Simulation summary

amorphous SiO$_{2}$ with a surface OH density of 4.1 nm⁻², N atom (in C12H34N4Zr; bonded to 2 C and Zr; one of 2 alike) of reacted Zr(NEtMe)4 (turned into C12H34N4Zr (with H2 from the slab, on O)), θ = 0.69 nm⁻² | r2SCAN ΔSCF on r2SCAN+rVV10 geometries (remark: not checked against measurements; one small patch, and a learned potential made the glass; the surface is metastable, as it has a lower form; other products may be lower) | N 1s CLS vs. N bonded to 2 C and Zr in gaseous tetrakis(ethylmethylamido)zirconium(IV): 1.16 eV | initial-state part of the N 1s shift (relative to N bonded to 2 C and Zr in gaseous Zr(NEtMe)4): 1.72 eV | final-state (screening) part of the N 1s shift (relative to N bonded to 2 C and Zr in gaseous Zr(NEtMe)4): -0.56 eV
amorphous Si$_{3}$N$_{4}$ with NH$_{2}$ and NH surface densities of 4.3 and 4.3 nm⁻², respectively, N atom (bonded to 2 H and N, and to Si of the surface; donating an H bond to N) of intact adsorbed N2H4, θ = 0.86 nm⁻² | r2SCAN ΔSCF on r2SCAN+rVV10 geometries (remark: not checked against measurements; one small patch, and a learned potential made the glass; the surface is metastable, as it has a lower form) | N 1s binding energy minus that of N bonded to 2 H and N in gaseous N$_{2}$H$_{4}$: -1.04 eV | N 1s BE shift due to initial-state effects (ref. N bound to 2 H and N in N$_{2}$H$_{4}$ vapour): 1.04 eV | core-hole screening contribution to the N 1s binding energy shift with respect to N bound to 2 H and another N in gaseous N$_{2}$H$_{4}$: -2.08 eV